With r2SCAN+rVV10, we obtain for the reaction O-H* + Hf(NMe2)4 → O-Hf(NMe2)3* + HNMe2 (first ligand exchange) on hydroxylated monoclinic ZrO2(001) with 7.5 bridging OH/nm² (cell cross-section 1.07 nm² parallel to the surface) (remark: this method missed its lab check on barriers; no saddle was found; the barrier from the intact adsorbed state is unknown) an activation barrier from the start of the path of 0.00 eV and an overall energy barrier including desorption (largest rise from any state to a later one) of 0.59 eV.
With DD-PBE0 on HSE06 geometries, we obtain for the (V_{Al} + C_{N}) complex in wurtzite AlN (charge -1, spin 1/2, about Cs symmetry, nucleus: N with 3 Al at 1.80 to 1.83 Å, 3.44 Å from the atom with the most spin, mean of 2 alike) (remark: this charge is never the stable one) an isotropic ¹⁴N hfcc of 4.64 MHz, a nitrogen-14 anisotropic hyperfine parameter (A∥ − a)/2 of 3.22 MHz, a ¹⁴N quadrupole coupling constant e²qQ/h of 0.71 MHz and a Voronoi spin population of the atom of 0.065 electrons.
Calculations on the rock-salt TaC(001) / bcc W(110) junction (stacking from bottom to top, 5:7 coincidence cell, strain ≤ 0.3%, close-packed rows rotated by 9° from one crystal to the next) with PBEsol (remark: the same calculation in r2SCAN missed its lab check; an idealized interface) yield an interfacial work of adhesion between the TaC underlayer and the W overlayer of 3.73 J m-2.
With HSE06 on r2SCAN geometries, we obtain for a metal with a share of the trapped electrons at interstitial H (charge -1; with two electrons trapped on metals) in amorphous In-Ga-Zn oxide (In:Ga:Zn = 5:1:6) (remark: such values missed their lab check; a learned potential made the glass; most sites may ionize in a larger cell; some sites aren't minima in HSE06; most sites include a lasting rearrangement of the glass; most sites are probably less stable than at charge +1) a mean abs(C_Q) of ⁶⁷Zn for 7 sites with Zn as that atom of 16.4 MHz, a ⁶⁷Zn C_Q magnitude (min of 7 Zn sites) of 10.4 MHz, an unsigned ⁶⁷Zn QCC (C_Q), max. over 7 Zn sites of 24.2 MHz and a 1σ scatter of absolute ⁶⁷Zn C_Q values over 7 sites occupied by Zn of 5.0 MHz.
Calculations on one Ar atom in hydrogenated amorphous silicon carbide (a-SiC:H, 42 at.% H, Si40C44H60 cell) (at rest in the deepest energy well of a single cell, centered 2.3 Å from the closest atom of the undisturbed matrix, with a closest contact of 2.39 Å between Ar and H) with r2SCAN+rVV10 (remark: the glass is a bond-switching model) yield a Bader topological charge of Ar of -0.02 e, a maximum host-atom displacement of 0.24 angstrom and a glass deformation energy E_def of 0.05 eV.
Calculations on CsCl-type MgRh (Pm-3m, No. 221) with r2SCAN with spin–orbit coupling (remark: not checked against measurements) yield a ρ₀λ figure of merit in the constant-mean-free-path approximation of 7.77 ×10⁻¹⁶ Ω m².
With HSE06 on r2SCAN+rVV10 geometries, we obtain for perovskite-phase SrZrO3 ((001)-oriented film under -1% biaxial strain, space group P21/m) (remark: not checked against measurements) a calculated bandgap of 5.39 eV.
Calculations on a C atom (in C4H12N2Sn, which has no bond to the surface; bonded to 3 H and N; one of 4 alike) of reacted Sn(NMe2)4 (split into C4H12N2Sn (with no bond to the surface), C2H6N (on Si) and C3H9N (with CH3 from the slab, with no bond to the surface)) on α-cristobalite SiO2(101) surface with 2.4 OSi(CH3)3 and 2.4 OH groups per nm² (surface coverage 0.61 nm⁻²) with r2SCAN ΔSCF on r2SCAN+rVV10 geometries (remark: its lab check passed, but had no case like this; one of several forms of this termination; other products may be lower) yield a C 1s binding energy (referenced to the vacuum level of the adsorbate-free surface, calibrated to one measured line) of 289.89 eV.